Computed values

At the PBEsol on HSE06 geometries level, a Ge dangling bond (backed by two Ge and one O) with added F (charge 0; 0.1 Å into the Ge from the interface; nearest its centre are F at 0.9 Å, Ge at 0.9 Å and O at 2.1 Å) in a stack of (001)Ge/GeO2 structure (remark: atoms' shifts narrowly missed their lab check; one small model of the interface) shows a defect-induced initial-state Ge 2p core-level shift for one atom 4.1 Å from the defect center of -0.09 eV, a defect-induced initial-state Ge 2p core-level shift for one atom 4.4 Å from the defect center of 0.03 eV, a defect-induced initial-state O 1s core-level shift for one atom 4.4 Å from the defect center of -0.10 eV, a defect-induced initial-state Ge 2p core-level shift for one atom 4.6 Å from the defect center of 0.04 eV and a defect-induced initial-state O 1s core-level shift for one atom 4.6 Å from the defect center of -0.03 eV.
According to HSE06 on r²SCAN geometries, an O atom (bonded to 3 In and 1 Zn at 1.96 to 2.22 Å) in amorphous indium gallium zinc oxide with an atomic ratio of In:Ga:Zn = 5:1:6 (defect-free, melt-quenched sample 7) (remark: such values missed their lab check; a learned potential made the glass) has a ¹⁷O quadrupole coupling C_Q (eQV_zz/h) of 3.70 MHz.
At the HISS level, an aluminum vacancy defect next to a carbon substitutional on nitrogen in AlN (μ_tot(q = +2) = 0 μB, μ_tot(q = +1) = 1 μB) (remark: it has rearranged away from the named sites; the same atoms are lower as another defect; one charge is never the lowest (negative U); an unsure charge correction; such values missed their lab check) shows a photon energy of vertical emission on electron capture at charge +2, if radiative of 2.16 eV, a vertical photoionisation energy for electron release from charge state +1 of 4.72 eV, a vertical transition energy for radiative hole capture, initial charge state +1 of 1.90 eV and a vertical valence-band-to-defect transition energy, initial charge +2 of 4.45 eV.
At the r²SCAN+rVV10 with HSE06 band edges level, hydrogen at an interstitial site in ordered AlSb0.75As0.25 (No. 215) (chemically ordered alloy) (remark: a lower state may be missing) shows a 0–0 transition energy for hole capture starting from charge state 0 of 1.08 eV.
According to ωB97X-D3(BJ), the transition state of the gas-phase protolysis AlH(CH3)2 + H2O2 → AlH(CH3)(OOH) + CH4 (singlet path) has an absolute value of the imaginary frequency of 1143 cm^-1, an Al–H bond length (additional bond between the reactants) of 1.83 Å, a Mayer bond order of the additional Al–H bond between the two reactants of 0.13 and a Hirshfeld charge of the first reactant fragment of -0.01 e.
At the r²SCAN + transition-state theory level, a-In-Ga-Zn-O (In:Ga:Zn = 1:2:1) containing an H_i defect (171-atom supercell, sample 6) (remark: a learned potential made the glass; the activation energy is too high, to judge by measurements) shows an Ea from an Arrhenius fit of the defect diffusivity over 100–400 °C, charge state +1 of 0.85 eV and a log10 of the diffusion prefactor in cm²/s (charge +1, 100 to 400 °C) of -2.2.
According to r²SCAN+rVV10//rev-vdW-DF2, CCCC(CF)O* dissociating to CCCC(C)O* + F* on Al/Cu-terminated θ-CuAl2(101) (remark: the same calculation in rev-vdW-DF2 missed its lab check; the surface itself rearranges; the barrier may be far too high, as the top wasn't joined to the reactant; no saddle, as the path falls straight to the products) has a maximum energy along the proposed reaction path, relative to the adsorbed reactant of 0.52 eV.
According to rev-vdW-DF2, (CH3)3CNH2* dissociating to CH3C(CH2)(CH3)NH2* + H* on Ru(0001) at 1.9 chd/nm² (1.59 nm² cell, chd: 1,3-cyclohexadiene) (remark: this method missed its lab check on clean surfaces' barriers; any barrier to entering the layer is left out) has an apparent activation barrier, referenced to the gas-phase reactant of -0.47 eV.
According to r²SCAN+rVV10, nitrogen at an interstitial site in galena (PbS) (No. 225) has a shortest N–S separation, defect charge -1 of 1.70 Å.
According to HSE06 on r²SCAN geometries, an O atom (bonded to 2 Ga and 1 Zn; 1.69 Å from the defect) at an O vacancy (charge 0; the missing O was bonded to 2 Ga and 1 Zn; nearest metals Zn at 1.5 Å, Ga at 1.8 Å, Ga at 2.1 Å, Zn at 3.1 Å and Zn at 3.3 Å) in amorphous indium gallium zinc oxide with an atomic ratio of In:Ga:Zn = 1:1:2 (remark: such values missed their lab check; a learned potential made the glass; includes a lasting rearrangement of the glass) has a ¹⁷O quadrupole coupling C_Q (eQV_zz/h) of 5.04 MHz.
At the r²SCAN on r²SCAN+rVV10 geometries level, intact adsorbed HfCp(NMe2)3 on bare NiSi (010) substrate (Pnma axes, b < a, c) (surface coverage 0.44 nm⁻²) (remark: the thin slab distorts; the surface is metastable, as it has a lower form) shows a work function Φ of the adsorbate/substrate system of 3.63 eV.
At the LDA + Landauer transport level, the Ti-doped Σ5 (001) twist grain boundary of fcc Cu (Cu-site substitution, solute areal density 3.13 nm⁻²) (remark: the same calculation in r2SCAN missed its lab check on pure metals' clean boundaries; what a magnetic solute adds depends strongly on the functional; the functionals differ on the solute's moment; may not be converged; its magnetic state is unsure) shows an AR_↑ of 1.44 fΩ m² and a RA of the spin-down channel alone of 1.44 fΩ m².
According to harmonic transition-state theory on rev-vdW-DF2, the reaction HfCpNCl2* + H* → HfCpNCl* + HCl* on Hf/N-terminated HfN(100) (remark: this method missed its lab check on barriers; freeing the products takes more than this barrier; only an estimate, as no saddle converged; a reactant or product has no intact minimum) has a log10 of the forward reaction rate per site in s⁻¹ at unit coverages and 200 °C of -9.5, a log10 of the forward reaction rate per site in s⁻¹ at unit coverages and 300 °C of -5.7 and a log10 of the forward reaction rate per site in s⁻¹ at unit coverages and 400 °C of -3.0.
At the LAK on r²SCAN geometries level, BN in the cubic F-43m structure with 1.56% of the N atoms replaced by Ge (1.3×10²¹ cm⁻³) (periodically repeated neutral impurity with 3m point symmetry, at the pure host's r2SCAN lattice constants, SOC not included) (remark: not checked against measurements; another form is close in energy, and other methods may prefer it) shows a theoretical mean energy of the second-lowest minority-spin Ge p level in the gap (above the valence band edge) of 3.02 eV, a theoretical bottom of the second-lowest minority-spin Ge p level in the gap (above the valence band edge) of 2.88 eV, a theoretical top of the second-lowest minority-spin Ge p level in the gap (above the valence band edge) of 3.25 eV, a filling of the second-lowest minority-spin Ge p level in the gap of 0.0 % and a share on Ge of the second-lowest minority-spin Ge p level in the gap of 36 %.
At the r²SCAN molecular dynamics level, one impact of a neutral 25 eV H atom on bare α-quartz SiO2(0001), closed by siloxane bridges (incident along the normal, aimed at a point 0.1 Å from the highest Si atom, on a line that passes 1.57 Å from O at the top and 1.51 Å from O 0.1 Å below the top, slab at 0 K, depths below the host's highest atom, negative above it) (remark: the pseudopotentials make the closest collision's repulsion too low; one trajectory, not a mean) shows an instantaneous penetration depth of the projectile at 5.8 fs of -0.77 Å, an instantaneous penetration depth of the projectile at 6.8 fs of -1.36 Å, an instantaneous penetration depth of the projectile at 7.7 fs of -1.95 Å and an instantaneous penetration depth of the projectile at 8.7 fs of -2.54 Å.
At the rev-vdW-DF2 level, the reaction SiH2I2* → SiH2I* + I* on Si-terminated tetragonal MoSi2(112) precovered with 3.6 (Cp) per nm² (slab area 1.65 × 10⁻¹⁴ cm² per cell) (remark: the layer rearranges into a higher form than its reference, and a lower one may exist; the search may have missed a lower arrangement of the layer) shows a d(I–Si) at the transition state for the bond being cleaved of 2.68 Å, a magnitude of the imaginary vibrational wavenumber at the saddle point, slab kept rigid of 184 cm^-1, a transition-state net Bader charge of the adsorbate of -0.03 e and a change in forward activation energy on including zero-point energy of -0.03 eV.
According to ωB97M-V on a saddle from the learned potential OrbMol-v2, the ligand-exchange pathway from Rh(CH3)3F3 + Al(CH3)3 to Rh(CH3)4F2 + Al(CH3)2F in the gas phase (remark: not checked against measurements; DFT didn't confirm this saddle; a species has a lower, rearranged form) has a transition-state electronic energy relative to the separated reactants (doublet path, step 1 of 2) of -239.2 kJ/mol and a transition-state electronic energy relative to the separated reactants (doublet path, step 2 of 2) of -337.0 kJ/mol.
At the transition-state theory with Eckart tunneling on ωB97M-V//ωB97X-D3(BJ) level, the ligand-exchange pathway from Al(CH3)2Cl + SiH2I2 to Al(CH3)2I + SiH2ClI in the gas phase (remark: not checked against measurements) shows a log10 of the bimolecular rate constant in cm³/(molecule·s) at 100 °C (high-pressure limit) of -22.0, a log10 of the bimolecular rate constant in cm³/(molecule·s) at 200 °C (high-pressure limit) of -20.6, a log10 of the bimolecular rate constant in cm³/(molecule·s) at 300 °C (high-pressure limit) of -19.6 and a log10 of the bimolecular rate constant in cm³/(molecule·s) at 400 °C (high-pressure limit) of -18.9.
According to HSE06, a scandium substitutional on hafnium next to a scandium substitutional on hafnium in monoclinic HfO2 (No. 14) (lowest-energy configuration for each charge state) (remark: not checked against measurements) has an Ω_rel at q = 0 of -0.3 Å^3, a rate of change of formation energy with (001) in-plane biaxial tensile strain at charge 0 of -26 meV/% and a ∂E_form/∂ε for [100] uniaxial loading with free lateral relaxation, tensile strain positive, charge 0 of -27 meV/%.
According to r²SCAN+rVV10 on rev-vdW-DF2 geometries, an ordered monolayer of the thiol C6H6S (R-SH → RS* + ½ H2, R = phenyl) on bare Ti(0001) (4.49 molecules per nm², 2 per cell) (remark: not checked against measurements; r2SCAN+rVV10's magnetism here may be an artefact) has a work function Φ of the uncoated substrate of 4.62 eV.
According to r²SCAN+rVV10 on rescaled rev-vdW-DF2 geometries, outward migration of atomic sulfur at the silicon-terminated (111) surface of NiSi2 (2.0 S atoms/nm², from the lowest-energy site at a depth of 2.58–5.16 Å to the lowest-energy site within 2.58 Å below the surface) (remark: not checked against measurements; a whole plane shifted sideways, so it may depend on the slab's size; not the effective barrier, as the route passes a lower minimum that would trap the atom) has a saddle-point energy relative to the initial site, ZPE not included of 0.56 eV.
At the PBEsol ΔSCF on r²SCAN+rVV10 geometries level, a C atom (in C6H17HfN2O; bonded to 3 H and N; one of 2 alike) of the adsorbed product of the step O-Hf(NEtMe)3* + H2O → O-Hf(NEtMe)2(OH)* + HNEtMe (earlier: Hf(NEtMe)4 binds at O-H and loses NEtMe as HNEtMe) on amorphous Ta2O5 with 4.7 OH per nm² (coverage 0.79 per nm²) (remark: its lab check passed, but had no case like this; one small patch, and a learned potential made the glass; the surface is metastable, as it has a lower form; the product may have lower forms) shows a C 1s core ionization energy (relative to the vacuum level of the surface with no adsorbate, calibrated using one experimental peak) of 290.02 eV.
According to CCSD(T)//ωB97X-D3(BJ), the gas-phase protolysis RuCl4 + CH3CH(CH3)OH → Ru(CH3CH(CH3)O)Cl3 + HCl (remark: the same calculation in ωB97M-V missed its lab check on transition metals' reaction enthalpies; a ground state's spin is unsure) has an enthalpy change of the reaction at 298 K of -0.4 kJ/mol.
According to HSE06 on r²SCAN geometries, a Zn atom (bonded to 4 O at 1.91 to 2.08 Å) (the lower in coupling of 2 such) in amorphous Ga-Zn oxide (Ga:Zn = 1:1) (defect-free, quenched sample 8) (remark: such values missed their lab check; a learned potential made the glass) has a ⁶⁷Zn quadrupolar coupling constant C_Q of -21.8 MHz.